First-principles data

Q: What does BEEF-vdW give for ZrV2C2 (R-3m)?
A: The volume is 11.9 Å³ per atom.

Task: estimate the r2SCAN result for Ga$_5$N$_4$P (#119).
Answer: volume 12.9 Å³ per atom

Q: What does MACE-MPA-0 (machine-learned potential) give for MoIrCo$_5$Al (#38) (-0.5% (100) biaxial strain)?
A: The volume is 12.0 Å³ per atom.

Q: What does PET-OMat-S (machine-learned potential) give for PtFe$_4$Ni$_3$ (#5)?
A: The volume is 12.0 Å³ per atom.

Task: estimate the r2SCAN result for Pb$_3$Hg$_2$S$_5$ (#139).
Answer: volume 24.7 Å³ per atom

Q: What does PBEsol give for PbCdTe$_2$ (#156)?
A: The volume is 39.2 Å³ per atom.

Q: What does MACE-MPA-0 (machine-learned potential) give for HfTiZr$_2$O$_2$ (#1)?
A: The volume is 15.0 Å³ per atom.

Q: What does vdW-DF2 give for ZrTiGe (#189) (under an applied pressure of 5 GPa)?
A: The volume is 19.1 Å³ per atom.